Calculated properties

[GW (G0W0@r²SCAN)] Ni2ZrTiO6 (R3): calculated energy band gap = 3.9 eV
[DFT-PBEsol] B3PAsSb (P3m1): average electron effective mass = 0.31 m_e
[HISS] MnGaSn (I4mm), +1.5% biaxial strain in the (001) plane: average volume per atom = 21 Å3/atom
[B1WC] Rb₂CsRhF₆ (rubidium cesium rhodium fluoride) (Fm-3m, No. 225): calculated E_g (direct) = 4.389 eV